At the ωB97X-D3(BJ) level, an intermediate formed when H₂ oxidatively adds to RhCl₃ in the gas phase to afford RhH₂Cl₃ (singlet, with both the old and the new bonds) shows a breaking H–H bond length of 0.80 angstrom, a MBO of the breaking H–H bond of 0.70 and a Rh-H bond distance (bond that forms during the reaction) of 1.82 angstrom.

At the ωB97X-D3(BJ) level, an intermediate formed when H₂ oxidatively adds to Rh(CH₂CHCH₂)(CO)₂ in the gas phase to afford RhH₂(CH₂CHCH₂)(CO)₂ (singlet, with both the old and the new bonds) shows a breaking H–H bond length of 0.87 angstrom, a MBO of the breaking H–H bond of 0.64, a r(Rh–H) for the shorter of the bonds formed in the reaction of 1.76 angstrom, a Mayer bond order (MBO) of the shorter Rh–H bond made in the reaction of 0.35, a rhodium–hydrogen distance of the longer bond formed during the reaction of 1.77 angstrom and a Mayer BO of the longer Rh-H bond created by the reaction of 0.33.

At the ωB97X-D3(BJ) level, the vapor-phase conversion of Pt(PF₃)₃ into PtH₂(PF₃)₃ via H₂ oxidative addition (remark: the path may end in a higher isomer of the product) shows a r(H···H) in the product, broken bond of 3.26 angstrom, a Mayer bond index of the former H–H bond in the product of 0.14, a Pt-H distance (shorter new bond in the product) of 1.63 Å, a Pt-H Mayer bond order (shorter new bond in the product) of 0.69, a Pt-H distance (longer new bond in the product) of 1.64 Å and a Pt-H Mayer bond order (longer new bond in the product) of 0.64.

At the ωB97X-D3(BJ) level, the vapor-phase conversion of Rh(CH₂CHCH₂)(CO)₂ into RhH₂(CH₂CHCH₂)(CO)₂ via H₂ oxidative addition (remark: a species has a lower, rearranged form) shows a r(H···H) in the product, broken bond of 1.92 angstrom, a Mayer bond index of the former H–H bond in the product of 0.05, a newly formed Rh–H bond distance in the product of 1.57 angstrom and a Hirshfeld charge on Rh in the product of 0.24 e.

According to ωB97X-D3(BJ), the transition state of the gas-phase oxidative addition Rh(EtCp) + H2 → RhH2(EtCp) (triplet path, step 2 of 2) has a breaking H–H bond length of 2.04 angstrom, a MBO of the breaking H–H bond of 0.05, a r(Rh–H) for the shorter of the bonds formed in the reaction of 1.56 angstrom, a Mayer bond order (MBO) of the shorter Rh–H bond made in the reaction of 0.93, a rhodium–hydrogen distance of the longer bond formed during the reaction of 1.60 angstrom and a Mayer BO of the longer Rh-H bond created by the reaction of 0.91.

At the ωB97X-D3(BJ) level, the vapor-phase conversion of RuCl₄ into RuH₂Cl₄ via H₂ oxidative addition (remark: a structure keeps a stray imaginary mode; spin-contaminated; a species has a lower, rearranged form; the bond is only partly broken in the product) shows a r(H···H) in the product, broken bond of 1.05 angstrom, a Mayer bond index of the former H–H bond in the product of 0.34, a newly formed Ru–H bond distance in the product of 1.58 angstrom, a Ru–H Mayer bond order in the product (new bond) of 0.61 and a Hirshfeld charge on Ru in the product of 0.54 e.

According to ωB97X-D3(BJ), the gas-phase addition Nb((CH3)3CN)(N(CH3)2)3 + H2 → NbH((CH3)3CNH)(N(CH3)2)3 has a r(H···H) in the product, broken bond of 3.07 angstrom, a Mayer bond index of the former H–H bond in the product of 0.00, a newly formed Nb–H bond distance in the product of 1.74 angstrom, a Nb–H Mayer bond order in the product (new bond) of 0.94, a newly formed H–N bond distance in the product of 1.02 angstrom and a H–N Mayer bond order in the product (new bond) of 0.93.

At the ωB97X-D3(BJ) level, an intermediate formed when H₂ oxidatively adds to RhH(CO)₃ in the gas phase to afford RhH₃(CO)₃ (singlet, with both the old and the new bonds) shows a breaking H–H bond length of 0.84 angstrom, a MBO of the breaking H–H bond of 0.69, a Rh-H bond distance (bond that forms during the reaction) of 1.82 angstrom and a Rh-H Mayer bond order (bond formed by the reaction) of 0.31.

At the ωB97X-D3(BJ) level, the gas-phase oxidative addition Ir(C2H4)(acac) + H2 → IrH2(C2H4)(acac) (acac: acetylacetonate) shows a r(H···H) in the product, broken bond of 1.45 angstrom, a Mayer bond index of the former H–H bond in the product of 0.15, a newly formed Ir–H bond distance in the product of 1.55 angstrom, an Ir–H Mayer bond order in the product (new bond) of 0.85 and a Hirshfeld charge on Ir in the product of 0.16 e.

According to ωB97X-D3(BJ), TS(Pt(CH₂CHCH₂)₂ + H₂ → PtH₂(CH₂CHCH₂)₂, gas-phase oxidative addition) (singlet path) has a hydrogen–hydrogen separation in the breaking bond of 1.10 angstrom, a Mayer bond order of the breaking H-H bond of 0.46, a bond-forming Pt···H distance of 1.65 angstrom and a Mayer bond order of the incipient Pt···H bond of 0.54.

At the ωB97X-D3(BJ) level, TS(IrCl(CO)₂ + H₂ → IrH₂Cl(CO)₂, gas-phase oxidative addition) (singlet path, step 2 of 2) shows a breaking H–H bond length of 1.19 angstrom, a MBO of the breaking H–H bond of 0.29, a r(Ir–H) for the shorter of the bonds formed in the reaction of 1.58 angstrom, a Mayer bond order (MBO) of the shorter Ir–H bond made in the reaction of 0.71, an iridium–hydrogen distance of the longer bond formed during the reaction of 1.64 angstrom and a Mayer BO of the longer Ir-H bond created by the reaction of 0.63.

According to ωB97X-D3(BJ), an intermediate of the gas-phase oxidative addition Mo(CH2CHCH2)Cp(CO) + H2 → MoH2(CH2CHCH2)Cp(CO) (singlet, with both the old and the new bonds) has a breaking H–H bond length of 0.94 angstrom, a MBO of the breaking H–H bond of 0.48 and a Mo-H bond distance (bond that forms during the reaction) of 1.76 angstrom.